{"compound": "SiC", "space_group": "P63mc", "system": "substitutional Si on the C site at a pure-edge threading dislocation (b = a), 4H polytype, b = 1/3⟨11-20⟩, line direction [0001], slip plane (1-100), lowest-energy core found, defect spacing 10.1 Å along the line", "method": "r²SCAN", "remark": "not checked against measurements", "transition level above the bulk valence band (+1/0, at the core) [eV]": 0.86, "transition level above the bulk valence band (+1/0, in the bulk) [eV]": 0.06}